Computed values

r2SCAN+rVV10 predicts that the band of the rock of CH2 bonded to two C (the 4th highest in wavenumber of 5 such; one mode per cell) at the reacting site after the step O-H* + Ir(EtCp)(cod) → O-Ir(cod)* + EtCpH (cod = 1,5-cyclooctadiene) on OH-terminated α-cristobalite SiO2(101) with 4.9 single Si-OH groups per nm² (slab model with a cell area of 1.6 nm²) (remark: such values missed their lab check in r2SCAN+rVV10; the product may have lower forms) has a harmonic vibrational wavenumber ν̃ of 699 1/cm and a harmonic frequency with H replaced by D of 558 1/cm.